DFT results

He + Ca system (two neutral atoms in free space), head-on impact, CM-frame energies, lowest electronic state obtained by scalar-relativistic MP2 (remark: not checked against measurements) -> r<sub>min</sub>(E = 1000 eV) 0.2023 Å, r<sub>min</sub>(E = 3000 eV) 0.1027 Å
Ge + Cs system (two neutral atoms in free space), head-on impact, CM-frame energies, lowest electronic state obtained by scalar-relativistic r2SCAN (remark: not checked against measurements) -> r<sub>min</sub>(E = 1 eV) 2.282 Å, r<sub>min</sub>(E = 3 eV) 2.077 Å, r<sub>min</sub>(E = 10 eV) 1.793 Å, r<sub>min</sub>(E = 30 eV) 1.505 Å, r<sub>min</sub>(E = 100 eV) 1.180 Å, r<sub>min</sub>(E = 300 eV) 0.912 Å
C + F system (two neutral atoms in free space), head-on impact, CM-frame energies, lowest electronic state obtained by scalar-relativistic Hartree-Fock (remark: not checked against measurements) -> r<sub>min</sub>(E = 1 eV) 0.968 Å, r<sub>min</sub>(E = 3 eV) 0.930 Å, r<sub>min</sub>(E = 10 eV) 0.844 Å, r<sub>min</sub>(E = 30 eV) 0.721 Å, r<sub>min</sub>(E = 100 eV) 0.559 Å, r<sub>min</sub>(E = 300 eV) 0.4019 Å
an isolated pair of neutral Mn and Ta atoms, lowest electronic state found, head-on collision, by centre-of-mass energy by scalar-relativistic MP2 (remark: not checked against measurements; lacks spin-orbit coupling, which matters here; less sure, as one determinant describes the pair poorly; far from CCSD(T), as second order isn't enough) -> r<sub>min</sub>(E = 1 eV) 1.391 Å, r<sub>min</sub>(E = 3 eV) 1.372 Å, r<sub>min</sub>(E = 10 eV) 1.315 Å, r<sub>min</sub>(E = 30 eV) 1.205 Å
Sn + Ir system (two neutral atoms in free space), head-on impact, CM-frame energies, lowest electronic state obtained by scalar-relativistic Hartree-Fock (remark: not checked against measurements; lacks spin-orbit coupling, which matters here) -> r<sub>min</sub>(E = 1 eV) 2.091 Å, r<sub>min</sub>(E = 3 eV) 1.987 Å, r<sub>min</sub>(E = 10 eV) 1.784 Å, r<sub>min</sub>(E = 30 eV) 1.548 Å, r<sub>min</sub>(E = 100 eV) 1.264 Å, r<sub>min</sub>(E = 300 eV) 1.006 Å
I + Pt system (two neutral atoms in free space), head-on impact, CM-frame energies, lowest electronic state obtained by scalar-relativistic ωB97M-V (remark: not checked against measurements; lacks spin-orbit coupling, which matters here) -> r<sub>min</sub>(E = 1 eV) 1.950 Å, r<sub>min</sub>(E = 3 eV) 1.877 Å, r<sub>min</sub>(E = 10 eV) 1.726 Å, r<sub>min</sub>(E = 30 eV) 1.527 Å, r<sub>min</sub>(E = 100 eV) 1.270 Å
Co + Xe system (two neutral atoms in free space), head-on impact, CM-frame energies, lowest electronic state obtained by scalar-relativistic MP2 (remark: not checked against measurements; less sure, as one determinant describes the pair poorly) -> r<sub>min</sub>(E = 1 eV) 2.075 Å
Cs + Lu system (two neutral atoms in free space), head-on impact, CM-frame energies, lowest electronic state obtained by scalar-relativistic Hartree-Fock (remark: not checked against measurements) -> r<sub>min</sub>(E = 1000 eV) 0.746 Å, r<sub>min</sub>(E = 3000 eV) 0.550 Å